Simulation summary

AgPbInS3 in Cm
functional: DFT (r2SCAN)
volume: 27.2 Å3/atom

LiSrP in P4/nmm
functional: HISS+SOC
volume: 21.5 Å3/atom

Ba2AuO2Br in R-3m
functional: DFT (PBEsol)
volume: 26.2 Å3/atom

ThCr2Si2-type SrCo2Si2, -1% biaxial strain in the (001) plane
functional: r2SCAN+rVV10
volume: 16.2 Å3/atom